DFT results

| Crystal | Space group | System | Theory | Energy relative to the unstrained cell [meV/atom] | Uniaxial stress, positive in tension [GPa] |
|---|---|---|---|---|---|
| Y2HfGeO7 | Cm | +1.6% uniaxial strain along [010], other dimensions held | SevenNet-0 (machine-learned potential) | 1.593 | 2.066 |